When the ZrTi2C3 (10-10) surface [P-3m1, no. 164] (5.5 Å thick film) is calculated with GGA-PBE, the vacuum work function is 4.13 eV. Experiment gives ZrO2 (phase not stated) an electron affinity of 2.4 eV. When the (100) surface of ZrO2 [P42/nmc] (5.4 Å film) is calculated with TPSS, the CBM depth below vacuum is 1.92 eV. When the (010) surface of Ga2AlPAs2 [Imm2] (12.0 Å film) is calculated with HSE06@PBE, the ionisation energy is 5.52 eV. When undoped MgO (rocksalt, Fm-3m) is measured, the band gap is 7.67 eV (direct). When a neutral O vacancy in wurtzite MgO [P63mc] (36-atom cell) is calculated with HSE06@PBE, the calculated widest band gap in the vicinity of the Fermi level is 2.972 eV and the calculated HOMO-LUMO energy gap ΔEHL is 2.972 eV.